Calculations on a surface Si atom (bonded to 3 Si, and to C of the adsorbate; 0.2 Å below the adsorbate-free surface's top heavy atom) beside reacted SiMe3(OMe) (split into C3H9OSi (on Si) and CH3 (on Si)) on bare Si(100) slab with p(2×2) dimer buckling (surface concentration Γ = 0.85 nm⁻²) with r2SCAN+rVV10 (remark: other products may be lower) yield a shortest bond length Si-Si of 2.36 Å, a longest bond length Si-Si of 2.41 Å and a bond length Si-C (to the adsorbate) of 1.88 Å.